{"compound": "ZnTe", "space_group": "F-43m", "system": "N on Te's site, charge -1", "method": "GGA-PBEsol", "distance from N to Zn (the 4 nearest Zn) [Å]": 1.98, "stretching force constant between N and Zn (the 4 nearest Zn) [eV/Å²]": 6.2}